Computed values

TiAlN$_2$(001) [rock salt (100)]/Cu$_2$CdSnS$_4$(001) stack by r2SCAN+rVV10 with HSE06 band edges (remark: this method failed a lab check: a barrier's change between two metals on one substrate) -> E$_c$ − E$_F$ at the interface 0.46 eV, E$_F$ − E$_v$ at the interface 0.61 eV
interface between a-Zr$_{0.6}$Hf$_{0.4}$O$_{1.22}$N$_{0.52}$ and 4H-SiC by r2SCAN (remark: a learned potential made the glass) -> density of the dielectric 7.056 g cm⁻³, optical dielectric constant of the insulator 5.523
Ba(110)/NbB(010) by r2SCAN+rVV10 -> interfacial work of separation 1.50 J m-2, work of adhesion (capped at twice the metal surface energy) 0.80 J m-2, contact angle θ 0 deg, interface spacing 2.77 Å
Imma Zn2SnO4(010) [spinel (110)] on I-42m Cu2CdGeSe4(001) by r2SCAN+rVV10 with HSE06 band edges -> valence band offset ΔE$_v$ (positive if lower in the substrate) -1.38 eV, conduction band offset ΔE$_c$ (positive if lower in the substrate) 0.61 eV
P4/mcc NbTe4(111) on Fd-3m YIr2(111) by r2SCAN+rVV10 -> interfacial work of separation 2.46 J m-2, shortest distance across the interface 2.52 Å, contact potential difference (CPD) 0.58 eV
Ca$_3$WO$_6$(001) on an AlP(110) substrate by r2SCAN+rVV10 -> interfacial work of separation 1.64 J m-2, shortest distance across the interface 1.77 Å, interface dipole -2.37 eV
Pb(111)/Li$_2$CO$_3$(001) by r2SCAN+rVV10 with HSE06 band edges -> E$_c$ − E$_F$ at the interface 3.39 eV
rhombohedral InSe(0001)/ZnSe(111)A interface by r2SCAN+rVV10 with HSE06 band edges -> valence band offset ΔE$_v$ (positive if lower in the substrate) -0.65 eV, conduction band offset ΔE$_c$ (positive if lower in the substrate) -1.86 eV
InP–In$_{0.75}$Ga$_{0.25}$As$_{0.5}$P$_{0.5}$ heterointerface on AlAs$_{0.25}$Sb$_{0.75}$(001) by HSE06 with spin–orbit coupling -> conduction band offset ΔE$_c$ (positive if lower in the first layer) -0.214 eV, valence band offset ΔE$_v$ (positive if lower in the second layer) -0.214 eV, theoretical band gap E$_g$ of the first layer 1.095 eV, theoretical band gap E$_g$ of the second layer 0.666 eV
Tl$_3$Zn/a-SiO$_2$ interface by r2SCAN (remark: a learned potential made the glass) -> WF_eff 3.807 eV, separated-electrode WF 3.542 eV, unrelaxed work of separation 0.179 J m-2
SrTl(110) on a Rh$_2$O$_3$(001) substrate by r2SCAN+rVV10 (remark: this method failed a lab check: work of separation) -> interfacial work of separation 2.92 J m-2
rhombohedral Al$_2$O$_3$(0001)/Bi$_2$Se$_3$(0001) interface by r2SCAN+rVV10 with HSE06 band edges -> valence band offset ΔE$_v$ (positive if lower in the substrate) -1.49 eV
SrPd$_2$(100) on a SnO(001) substrate by r2SCAN+rVV10 -> shortest distance across the interface 2.64 Å, interface dipole -0.03 eV
amorphous Nd0.6Sc0.4O1.09N0.27 on GaN by r2SCAN with hybrid band edges (remark: a learned potential made the glass; 4f levels left out) -> ΔE$_v$ (barrier for holes from the semiconductor into the insulator) -0.621 eV
Cr$_3$C$_2$(001)/AlP(100) stack by r2SCAN+rVV10 with HSE06 band edges (remark: this method failed a lab check: a barrier's change between two metals on one substrate) -> E$_c$ − E$_F$ at the interface 1.22 eV, E$_F$ − E$_v$ at the interface 1.05 eV
stack of two CdCl(OH) monolayers by r2SCAN+rVV10 (remark: this method failed a lab check: normal stiffness) -> normal stiffness 47.8 GPa/nm